Within r2SCAN on r2SCAN+rVV10 geometries, Zn replacing Al at the 180° (10$\bar{1}$0) DW in wurtzite-phase AlN (IDB*-type inversion domain wall (zigzag), defect in the -1 charge state, areal defect density 1/185 Å⁻², flat-wall migration) (remark: not checked against measurements) is found to have an intrinsic domain-wall motion barrier (no defect) for the same wall area of 6.017 eV.
Within LDA on r2SCAN+rVV10 geometries, substitutional Sr on the Hf site at the 90° head-to-tail (011) domain wall of orthorhombic Pca2_1 HfO$_{2}$ (twin with axes permuted to (a,c,b), O remaining in its tetrahedral cation cage as the wall advances, one defect of charge -2 per 74 Å² of wall, located at (0, 0, 0) in the nonpolar parent cell) (remark: not checked against measurements) is found to have an intrinsic domain-wall motion barrier (no defect) for the same wall area of 0.088 eV.
La in place of Al at the 180° domain wall on (10-10) in wurtzite AlN (the zigzag inversion boundary IDB*, charge 0, one defect per 185 Å² of wall, wall moving held flat) was studied in LDA on r2SCAN+rVV10 geometries (remark: not checked against measurements), where its intrinsic domain-wall motion barrier (no defect) for the same wall area equals 5.791 eV.
Al in place of Zr paired with a vacancy of O at the 180° domain wall on (010) in polar orthorhombic (Pca21) ZrO2 (with the tetragonal pattern reversed and the polar layers in register, which is locally Pbca, charge +1, defect at (0, 0, 0) and (-0.25, -0.25, -0.25) of the non-polar parent's cell, 3-fold O site, one defect per 54 Å² of wall, wall moving with oxygen crossing the cation plane) was studied in PBEsol on r2SCAN+rVV10 geometries (remark: not checked against measurements), where its intrinsic domain-wall motion barrier (no defect) for the same wall area equals 0.650 eV.
Si impurity replacing Hf at the 180° DW on (010) in the polar o-phase (Pca2_1) of Hf$_{0.5}$Zr$_{0.5}$O$_{2}$ (with the tetragonal pattern reversed and the polar layers in register, which is locally Pbca, cations ordered in planes that alternate along c, at +1% biaxial strain across the polar axis, charge 0, defect at (0, 0, 0) of the non-polar parent's cell, one defect per 53 Å² of wall, wall moving with oxygen crossing the cation plane) was studied in PBEsol on r2SCAN+rVV10 geometries (remark: not checked against measurements), where its intrinsic domain-wall motion barrier (no defect) for the same wall area equals 0.762 eV.
V_O at the 180° (010) domain wall in orthorhombic Pca2_1 Hf$_{0.5}$Zr$_{0.5}$O$_{2}$ (with the tetragonal pattern kept and the polar layers in register, cations ordered in planes that alternate along c, at -1% biaxial strain across the polar axis, charge 0, defect at (0.25, 0.75, 0.25) of the non-polar parent's cell, 3-fold O site, one defect per 53 Å² of wall, wall moving with oxygen staying in its cation tetrahedron) was studied in r2SCAN on r2SCAN+rVV10 geometries (remark: not checked against measurements), where its intrinsic domain-wall motion barrier (no defect) for the same wall area equals 0.116 eV.
Mg in place of Hf at the 180° domain wall on (100) in polar orthorhombic (Pca21) Hf0.5Zr0.5O2 (with the tetragonal pattern reversed and the polar layers in register, cations ordered in planes that alternate along c, charge -2, defect at (0, 0, 0) of the non-polar parent's cell, one defect per 51 Å² of wall, wall moving with oxygen crossing the cation plane) was studied in r2SCAN+rVV10 (remark: not checked against measurements), where its intrinsic domain-wall motion barrier (no defect) for the same wall area equals 0.112 eV.